third transition state in the aqueous cleavage of the Si-H bond of Si(SiH3)2(OH)-H (a cluster model of silicon) by OH⁻, 3 further explicit waters, etchant at 1 mol/L, associative path; at this point: H transfer
functional: ωB97M-V/SMD//B3LYP-D4
IAO charge on the central Si atom: 1.07 e
leaving H atom charge (IAO): -0.46 e

second intermediate in the aqueous cleavage of the Si-Si bond of Si(OH)3-Si(SiH3)3 (a cluster model of silicon) by HF, 3 further explicit waters, etchant at 1 mol/L, associative path; at this point: with the bond broken and a new group on the center
functional: ωB97M-V/SMD//B3LYP-D4
IAO charge on the central Si atom: 2.00 e
leaving Si atom charge (IAO): -0.55 e
Wiberg bond order (WBO) of the new silicon–fluorine bond: 0.62

third transition state for Si–Ge bond cleavage in Si(GeH3)(OH)2-GeH3 (SiGe cluster model) by HF in water, 4 further explicit waters, etchant at 1 mol/L, associative path; at this point: H transfer
functional: ωB97M-V/SMD//B3LYP-D4
IAO charge on the central Si atom: 1.61 e
leaving Ge atom charge (IAO): -0.20 e

second intermediate in the aqueous cleavage of the Si-Si bond of SiF3-Si(GeH3)3 (a cluster model of SiGe) by water, 3 further explicit waters, in pure water, associative path; at this point: with the bond broken and a new group on the center
functional: ωB97M-V/SMD//B3LYP-D4
IAO charge on the central Si atom: 2.13 e
leaving Si atom charge (IAO): -0.38 e
Wiberg bond order (WBO) of the new silicon–oxygen bond: 0.83